Simulation summary

| compound | symmetry | functional | result |
|---|---|---|---|
| Mn2IBr3 | P-3m1 | r2SCAN+U+rVV10 shifted to the HSE06 gap | long-wavelength refractive index 2.01; high-frequency relative permittivity 4.04; refractive index n (λ = 589 nm) 2.07; zero-frequency electronic birefringence Δn(0) 0.040; optical birefringence at 589 nm 0.046; Abbe value 25 |
| VOCl | Pmmn, no. 59 | r2SCAN+U+rVV10 | elastic constant C44 13.0 GPa; elastic constant C55 16.3 GPa; elastic constant C66 56.7 GPa |
| Sr3MgCoO6 | C2/c, no. 15 | HSE06 | maximum absolute site-projected moment within Co spheres 1.06 μB |
| C4H12N2O10P2V2 | P2_1/c, no. 14 | HSE06 | calculated Eg 3.9 eV |
| CaPdAl2 | Cmcm, no. 63 | r²SCAN | unscreened free-carrier plasma energy ħω_p 5.08 eV; lowest of the three principal unscreened plasma energies 4.05 eV; first (lowest) plasmon energy 13.40 eV; Q_LSP (−ε′/ε″) at 633 nm 0.24; solar-weighted absorptance of an optically thick sample 38 %; luminous transmittance of a 10 nm thick film 34 % |
| Sr2MgOsO6 | I4/m | HSE06 | calculated Eg 0.1 eV |
| C16H10O5 | Pc, no. 7 | r2SCAN+rVV10 | NN C–H separation 1.08 Å; NN C–O separation 1.21 Å; C–C nearest-neighbor distance 1.38 Å |
| Ag2PbCdF8 | I-4m2, no. 119 | r²SCAN | D(EF) with spin-orbit interaction 0.23 per eV per atom |
| RhPtIn2 | P4/mmm, no. 123 | r²SCAN | rhodium 4d occupation number per atom 8.5; centroid of the occupied Rh 4d PDOS (EF = 0) -2.54 eV; platinum 5d occupation number per atom 9.1; centroid of the occupied Pt 5d PDOS (EF = 0) -3.79 eV; indium 5s occupation number per atom 1.0; centroid of the occupied In 5s PDOS (EF = 0) -7.28 eV |
| Cs2PtHgH6 | P-3m1 | HSE06 | calculated minimum vertical gap between the valence and conduction bands 3.29 eV; calculated band gap including spin-orbit coupling 3.15 eV; calculated direct gap Eg,dir with spin-orbit coupling included 3.18 eV |
| Sc2HfZr | R3m, no. 160 | r²SCAN | total spin moment M_spin with spin–orbit coupling (SOC) 0.66 μB per formula unit |
| BaCa7 | Immm | r²SCAN | mean Bader atomic volume of barium 46.2 Å^3; mean Bader atomic volume of calcium 46.5 Å^3 |